| crystal | symmetry | method | formation energy per atom [eV per atom] |
|---|---|---|---|
| KAsSe2 | P-1, #2 | r²SCAN+rVV10 | -0.69 |